Simulation summary

Rh(acac)3* -> Rh(acac)2* + acac* on Rh(111), CO precoverage 3.8 per nm² (1.57 nm² cell, acac: acetylacetonate) was studied in r²SCAN+rVV10//rev-vdW-DF2 (remark: the same calculation in rev-vdW-DF2 missed its lab check on clean surfaces' barriers; the energy of spin polarization is rev-vdW-DF2's; DFT didn't follow the whole path; the slab's lower magnetic state isn't used; the clean surface's value is doubtful), where its change in transition-state energy from the clean surface, with both energies relative to the gas equals -0.21 eV.
Within RPBE//rev-vdW-DF2, the reaction Ir(Me-amd)(CO)2* → Ir(Me-amd)(CO)* + CO* on Ir(111) precovered with 11.2 Al per nm² (1.61 nm² cell, Me-amd: N,N'-dimethylacetamidinate) (remark: the barrier may be far too high, as the path may not begin at the reactant's lowest pose; the surface itself rearranges; the search may have missed a lower arrangement of the layer; it binds differently on the clean surface) is found to have a change in transition-state energy from the clean surface, with both energies relative to the gas of 0.27 eV.
Within RPBE//rev-vdW-DF2, the reaction (CH3)2NNH2* + O* → CH3N(CH2)NH2* + OH* on Mo(110) precovered with 10.7 O per nm² (1.12 nm² cell) (remark: the layer has a lower arrangement that the search missed; the layer rearranges into a higher form than its reference, and a lower one may exist) is found to have a change in transition-state energy from the clean surface, with both energies relative to the gas of 1.55 eV.
Within rev-vdW-DF2, the reaction CH3CH2OH* → CH3CH2O* + H* on Ru(0001) precovered with 1.3 dmbd per nm² (1.59 nm² cell, dmbd: 2,3-dimethylbutadiene) (remark: this method missed its lab check on clean surfaces' barriers; the clean surface's cell may differ in width) is found to have a change in transition-state energy from the clean surface, with both energies relative to the gas of 0.06 eV.